Simulation summary

Crystal	Space group	System	Functional	Result
Cd3STe2	Cm, #8	+1.2% biaxial strain in the (001) plane	DFT-PBE	volume 32.7 Å³/atom
WC-type MoN	P-6m2	-	PBE+SOC	density of states within about 0.2 eV of the Fermi level 0.571 states/eV per atom; mean Fermi velocity 5.959 10⁵ m/s